Simulation summary

Calculations on interstitially dissolved H in the subsurface region of Al<sub>3</sub>Sc(111) terminated by Al and Sc (H: 1.1 at./nm², strongest-binding site 2.15–4.3 Å deep) with rev-vdW-DF2 yield a H vib. freq. (fixed host, min. of 3 modes) of 690 cm^-1, a frequency ν of the second stiffest of the three localized H modes with the host held fixed of 1064 cm^-1 and a largest of the three hydrogen vibration frequencies in the rigid-lattice approximation of 1068 cm^-1.